First-principles data

Si at the (530)[001] Σ17 symmetric tilt GB in bcc W, area per solute atom of 0.88 nm² by PBEsol (remark: the same calculation in r2SCAN missed its lab check) -> minimum segregation energy over all sites, relative to a substitutional site in bulk W (negative if bound) -1.03 eV